Calculated properties

With TPSS, we obtain for bismuth monotelluride (space group #225) a DOS within ~0.2 eV of EF of 0.830 states/eV per atom. With WC+SOC, we obtain for CsCl-type ruthenium monoaluminide a DOS within ~0.2 eV of EF of 0.741 states/eV per atom and an avg. Fermi velocity vF of 5.773 10⁵ m/s. With SCAN, we obtain for ReSTe (space group #186) (using the WSTe cell parameters) a DOS within ~0.2 eV of EF of 0.724 states/eV per atom. With DFT-PBE, we obtain for Pb2CGe (space group #156) a DOS within ~0.2 eV of EF of 0.436 states/eV per atom. Calculations on BaAlS2F (space group P4/mmm) with revPBE (remark: doubtful) yield a DOS within ~0.2 eV of EF of 0.023 states/eV per atom. Calculations on TiMoS3Se (space group #156) with DFT (LDA) (remark: doubtful) yield a DOS within ~0.2 eV of EF of 0.277 states/eV per atom. Calculations on ordered Pd2Ge0.5Si0.5 (space group #187) (using the Ni4GeSi cell parameters) with RPBE yield a DOS within ~0.2 eV of EF of 0.336 states/eV per atom. Calculations on Zr3VC4 (space group #221) ((110)-plane biaxial strain: +2%, cell clamped out of plane) with DFT-PBE yield a DOS within ~0.2 eV of EF of 0.372 states/eV per atom. Calculations on TaNbCN (space group #160) with DFT (LDA) yield a DOS within ~0.2 eV of EF of 0.294 states/eV per atom and an avg. Fermi velocity vF of 7.633 10⁵ m/s. With rev-vdW-DF2, we obtain for GaAl (space group Cm) a DOS within ~0.2 eV of EF of 0.392 states/eV per atom. Calculations on NiIrCu (space group #107) (at a pressure of 3 GPa) with vdW-DF-C09 yield a DOS within ~0.2 eV of EF of 1.311 states/eV per atom and an avg. Fermi velocity vF of 2.665 10⁵ m/s. Calculations on a sheet of SnCrTe3 (on the lattice of GeCrTe3) with DFT-PBE yield a DOS within ~0.2 eV of EF of 0.211 states/eV per atom, a spin polarization near the Fermi level of -40.11 % and a largest local magnetic moment (spin contribution) of 2.911 μB.